Simulation summary

At the r2SCAN + spin-orbit coupling level, C$_{18}$H$_{26}$N$_2$O$_{14}$S$_2$ (P$\bar{1}$) shows a spin-splitting energy ΔE (VB) of 0.00 meV, a spin-splitting parameter α of the valence band of 0.00 eV Å, a spin splitting of the conduction band of 0.00 meV and a k-linear conduction-band spin-splitting coefficient of 0.00 eV Å.